- CaZrPt2As2 (space group P63/mmc): r²SCAN bulk elastic modulus 109 GPa
- FeAuSb4 (space group P2/m): r²SCAN stiffness matrix element C44 35.4 GPa, stiffness matrix element C55 56.5 GPa, stiffness matrix element C66 46.5 GPa, stiffness matrix element C15 0.8 GPa, stiffness matrix element C25 7.3 GPa, stiffness matrix element C35 4.6 GPa